{"formula": "4H-SiC", "sg": "P63mc", "case": "started as P63mc (form 2)", "xc": "r²SCAN", "energy relative to the P3m1 structure [meV/atom]": -0.12}